Calculated properties

Within r2SCAN meta-GGA, an In atom (bonded to 6 O; 2.66 Å from the defect) at an O vacancy (charge +2; the missing O was bonded to 4 In; nearest metals In at 2.0 Å, In at 2.4 Å, In at 2.5 Å, In at 2.7 Å and In at 3.2 Å) in amorphous In2O3 (remark: such values missed their lab check, which had only other elements; a learned potential made the glass; includes a lasting rearrangement of the glass; the sign means little, as η is near 1) is found to have a ¹¹⁵In C_Q of -153 MHz and a quadrupolar asymmetry parameter ηQ of 0.99.

Within ωB97M-V/SMD//B3LYP-D4, the third transition state in the aqueous cleavage of the Si-O bond of Si(OH)3-OSiH3 (a cluster model of SiO2) by HF (1 further explicit water, etchant at 1 mol/L, associative path; at this point: Si-O breaks) is found to have a Wiberg bond order (WBO) of the silicon–oxygen bond to the leaving group of 0.25, an intrinsic atomic orbital (IAO) charge on the Si center of 1.95 e and an IAO partial charge of the leaving oxygen atom of -0.86 e.

The etch step (*C)3SiH + NF2(g) → (*C)3Si• + NHF2(g) (NF2• taking H) on 4H-SiC(0001) with a single hydrogen atom chemisorbed on each first-layer Si atom (0.98 nm² surface cell) was studied in HSE06-D3(BJ)//r2SCAN+rVV10 (remark: on the hexagonally stacked one of this polytype's two terraces), where its calculated electronic gap of the starting thin slab model, counting surface states equals 3.44 eV, its vacuum-referenced highest occupied eigenvalue of the slab prior to the step equals -6.51 eV, its slab LUMO energy vs. vacuum before the reaction step equals -3.07 eV, its calculated electronic band gap of the thin slab in the transition structure, with surface states included equals 2.15 eV, its calculated electronic band gap of the thin slab model at the end of the step, including surface states, with any evolved gas removed equals 2.21 eV and its vacuum-referenced energy of the slab's highest occupied state after reaction and desorption of any volatile product equals -5.64 eV.

Within r2SCAN+rVV10, the reaction Si-O + H2 → Si-H + H-O of one molecule with one Si-O bond in organosilica glass (SiCOH) with Si:CH3 = 3:1 (model composition Si30C10O55H30) (one site selected for low final-state energy, d(Si–O) = 1.63 Å, ∠Si–O–Si = 145°, attacked Si with 3 O and 1 C neighbors, leaving O with 2 Si) (remark: barely checked against measurements; the glass is a bond-switching model; probably about 0.2 eV too low, to judge by coupled cluster on molecules) is found to have a saddle-point energy (isolated molecule + pristine glass taken as zero) of 2.57 eV and a barrier to reaction from the molecule's energetically most favourable state beside the bond of 2.63 eV.

The reaction [C4H7O]* + Hf(MeCp)2Me(OMe) → Me* + [C4H7O]Hf(MeCp)2(OMe)* (Hf(MeCp)2Me(OMe) = methoxo(methyl)bis(methylcyclopentadienyl)hafnium) at a full inhibitor layer of butanal (bound by butanal → C4H7O* + ½ H2; 4.0 per nm²) on clean W(110) (1.48 nm² surface unit cell, gas-phase pressure of 10 Pa) was studied in transition-state theory on r2SCAN+rVV10 (remark: not checked against measurements; from a constrained structure, not a true saddle; with estimated vibrations), where its log10 of the prefactor of the reaction from the adsorbed state in s⁻¹ at 250 °C equals 9.7 and its decadic logarithm of the rate coefficient in s⁻¹ for reaction out of the adsorbed state at 250 °C equals -12.1.

The etch step (*NH)(*O)2SiF + HF(g) + HF(g) → (*NH)(*O)SiF2 + *OH + HF(g) (HF breaking the Si-O back bond, with a second HF as the proton's relay; NH in place of one of the site's O neighbours) on OH-terminated SiO2(101) (α-cristobalite, single silanols, 4.9 OH nm⁻²) (1.63 nm² surface cell) was studied in r2SCAN+rVV10, where its length of the newly formed Si–F bond in the product equals 1.59 Å and its length of the newly formed O–H bond in the product equals 0.97 Å.

Al substituting for Sc at the Σ3 (112)[1-10] symmetric tilt grain boundary in L12 Al3Sc (boundary loaded with 0.61 solute atoms per nm²) was studied in DFT (PBEsol) (remark: not checked against measurements), where its most-stable-site segregation energy, bulk Al3Sc same-site reference, negative when bound equals -1.68 eV.

Within optB88-vdW//rev-vdW-DF2, BH2(ads) on O-precovered Mo(110) with an O areal density of 10.7 × 10^14 cm⁻² (surface cell area 1.12 nm²) (remark: the same calculation in rev-vdW-DF2 missed its lab check on clean surfaces; the layer rearranges into a higher form than its reference, and a lower one may exist; the layer has a lower arrangement that the search missed) is found to have a formation energy referenced to gas-phase BH3 and H2 of -1.71 eV and a shift in adsorption energy vs. the clean surface (positive if weaker) of 0.60 eV.